Computed values

r2SCAN ΔSCF predicts that hafnium-site gallium in ZrHfO<sub>4</sub> (Pc) (polar orthorhombic phase, Hf and Zr in alternate (001) planes, charge -1, atom: O with 1 Ga at 2.10 Å, 2 Zr at 2.11 to 2.26 Å and 1 Hf at 2.29 Å, 2.1 Å from the defect) (remark: such values missed their lab check) has an O 1s core-level shift relative to the same site in the perfect crystal of -0.47 eV, an O 1s XPS chemical shift vs. the mean of all oxygen sites in the defect-free crystal of -0.25 eV, an initial-state term of ΔE<sub>B</sub>(O 1s) (defective minus perfect crystal, same site) of -0.32 eV and a final-state term of the O 1s CLS (referenced to the equivalent site in the defect-free bulk) of -0.15 eV.